vdW-DF-C09 gives the (1 1 0) face of RhPt5Pd4 [#123] (7.8 Å film) (remark: doubtful: it includes the strain energy of another functional's geometry) a surface energy per unit area of 2.51 J/m2.

r2SCAN+SOC gives a substitutional P impurity at the Ge site in Y4SiGeS2 [#119] (1 in 4) a DOS within ~0.4 eV of E_F of 0.157 states/eV per atom.

PBEsol gives the (11-20) surface of Y3Zn2Ga [P-3m1] (10.0 Å film) a calculated band gap of 0.00 eV.

r2SCAN predicts that Ta2WO6 [#12] has a DOS within ~0.4 eV of E_F of 0.474 states/eV per atom.